DFT results

Ga3BN3P (P3m1), (11-20) surface, 6.4 Å film
functional: HSE06
calculated minimum vertical band gap: 2.122 eV

W$_2$K$_2$O$_7$ (P2$_1$/c), (0 1 0) face, 13.7 Å thick film
functional: HSE06
calculated minimum vertical band gap: 4.448 eV

ordered Rb$_{0.5}$K$_{0.5}$Cl (Fm-3m), (1 1 0) face, 10.8 Å thick film
functional: HSE06
calculated minimum vertical band gap: 5.408 eV

WMoS3Se (Pmc21), sheet, 3 layers
functional: HISS+SOC
calculated minimum vertical band gap: 1.272 eV

Ga$_2$In$_3$As$_2$Sb$_3$ (I-4m2), (1 0 0) face, 8.7 Å thick film
functional: optB88-vdW
calculated minimum vertical band gap: 0.303 eV

SrCsBr$_3$ (R3c), (11-20) face, 8.4 Å thick film
functional: HSE06
calculated minimum vertical band gap: 5.376 eV

HgCd$_4$S$_3$Te$_2$ (Cm), (0 1 0) face, 8.6 Å thick film
functional: HISS
calculated minimum vertical band gap: 2.538 eV

ordered Cd$_{0.25}$Hg$_{0.75}$Te (R3m)
functional: HISS
calculated minimum vertical band gap: 0.472 eV

Ga2SSeTe (Cm), (010) facet, 5.8 Å thick
functional: MS1
calculated minimum vertical band gap: 2.141 eV

Cs2AuCdO (P21/m), (010) surface, 4.9 Å film
functional: r²SCAN
calculated minimum vertical band gap: 1.297 eV

Al$_3$GaP$_2$Sb$_2$ (Cm), (0 1 0) face, 8.2 Å thick film
functional: GGA-PBEsol
calculated minimum vertical band gap: 1.186 eV

CrYLaN$_4$ (P2$_1$/m), (1 1 0) face, 7.6 Å thick film
functional: GGA-PBEsol
calculated minimum vertical band gap: 1.452 eV

PbFCl-type YSF, (1 0 0) face, 14.9 Å thick film
functional: HSE06
calculated minimum vertical band gap: 2.624 eV

ZnBeTe$_2$, thin (010)-oriented layer, approximately 8 Å in thickness, {11-20}-oriented in the parent hexagonal frame, sulfur in place of the outermost tellurium
functional: HSE06
calculated minimum vertical band gap: 3.472 eV

GaAl2As3 (Pmn21), (100) surface, 8.0 Å film
functional: GGA-PBEsol
calculated minimum vertical band gap: 1.270 eV

PbCsAs (R3m), (0 1 0) face, 6.5 Å thick film
functional: HSE06
calculated minimum vertical band gap: 0.903 eV